{"compound": "Sr2PdH4", "space_group": "Pnma", "method": "r2SCAN meta-GGA", "rms displacement along one axis at 0 K (Sr) [Å]": 0.044, "rms displacement along one axis at 0 K (Pd) [Å]": 0.042, "rms displacement along one axis at 0 K (H) [Å]": 0.166}
{"compound": "AlGaSb2", "space_group": "P-4m2", "system": "Ga 2p core level, reference: gallium, in space group 64", "method": "r2SCAN meta-GGA", "binding energy from the valence band top [eV]": 1116.69, "binding energy shift [eV]": 0.29, "initial state part of the shift [eV]": -0.14, "screening part of the shift [eV]": 0.43}
{"compound": "Mg5Se4S", "space_group": "Immm", "system": "holes", "method": "HSE06 + spin-orbit coupling", "Seebeck coefficient at 300 K (doping 1e+18 per cm³) [μV/K]": 515, "Seebeck coefficient at 300 K (doping 1e+19 per cm³) [μV/K]": 318, "Seebeck coefficient at 300 K (doping 1e+20 per cm³) [μV/K]": 132, "Seebeck coefficient at 300 K (doping 1e+21 per cm³) [μV/K]": 51}
{"compound": "PdGeO4", "space_group": "C2/m", "method": "r2SCAN+rVV10 and r2SCAN", "mean longitudinal polar phonon [meV]": 70}